Computed values

Task: estimate the r²SCAN+rVV10//rev-vdW-DF2 result for the surface reaction HCOOH* → HCOO* + H* over Ru(0001) at a chd coverage of 1.3 per nm² (1.59 nm² cell, chd: 1,3-cyclohexadiene) (remark: the same calculation in rev-vdW-DF2 missed its lab check on clean surfaces' barriers; the search may have missed a lower arrangement of the layer; any barrier to entering the layer is left out).
Answer: energy of the transition state relative to the gas-phase reactant -0.79 eV